Simulation summary

According to DFT-r2SCAN, CdHgS2 (P21) has an energy difference ΔE with respect to the Pna21 ordered configuration of -0.375 meV per atom.